## GaZn3B6PO12 in R3m, #160
r2SCAN results
Zn-projected ⟨ωph⟩: 189 1/cm
Ga-projected ⟨ωph⟩: 224 1/cm
B-projected ⟨ωph⟩: 832 1/cm
P-projected ⟨ωph⟩: 354 1/cm
O-projected ⟨ωph⟩: 590 1/cm

## MoAl5 intermetallic in P6322, #182
r2SCAN results
Mo-projected ⟨ωph⟩: 191 1/cm
Al-projected ⟨ωph⟩: 276 1/cm

## MgNb2O6 (magnesium niobium oxide) in P21/c, #14
r2SCAN results
Mg-projected ⟨ωph⟩: 328 1/cm
Nb-projected ⟨ωph⟩: 245 1/cm
O-projected ⟨ωph⟩: 451 1/cm

## BaMn2Sn2 intermetallic in I4/mmm, #139
r2SCAN results
Ba-projected ⟨ωph⟩: 83 1/cm
Mn-projected ⟨ωph⟩: 147 1/cm
Sn-projected ⟨ωph⟩: 110 1/cm

## 2H-NbSe2 in P63/mmc, #194
r2SCAN+rVV10 results
Nb-projected ⟨ωph⟩: 195 1/cm
Se-projected ⟨ωph⟩: 167 1/cm

## CoP2O6 in C2/c, #15
r2SCAN+U results
Co-projected ⟨ωph⟩: 210 1/cm
P-projected ⟨ωph⟩: 638 1/cm
O-projected ⟨ωph⟩: 539 1/cm

## ordered GaSb0.125As0.875 in F-43m, #216
r2SCAN results
Ga-projected ⟨ωph⟩: 173 1/cm
Sb-projected ⟨ωph⟩: 145 1/cm
As-projected ⟨ωph⟩: 183 1/cm

## SnS2 (tin sulfide) in Fd-3m, #227
r2SCAN results
Sn-projected ⟨ωph⟩: 137 1/cm
S-projected ⟨ωph⟩: 246 1/cm

## PaOBr3 in C2/m
r2SCAN+rVV10 results
Pa-projected ⟨ωph⟩: 129 1/cm
O-projected ⟨ωph⟩: 389 1/cm
Br-projected ⟨ωph⟩: 101 1/cm

## Al2Ga2As2O9 in Pbam, #55
r2SCAN results
Ga-projected ⟨ωph⟩: 254 1/cm
Al-projected ⟨ωph⟩: 428 1/cm
As-projected ⟨ωph⟩: 243 1/cm
O-projected ⟨ωph⟩: 487 1/cm

## Mn4P6ON12 in I-43m, #217
r2SCAN results
Mn-projected ⟨ωph⟩: 184 1/cm
P-projected ⟨ωph⟩: 587 1/cm
O-projected ⟨ωph⟩: 375 1/cm
N-projected ⟨ωph⟩: 665 1/cm

## B8O in Cm, #8
r2SCAN results
B-projected ⟨ωph⟩: 752 1/cm
O-projected ⟨ωph⟩: 645 1/cm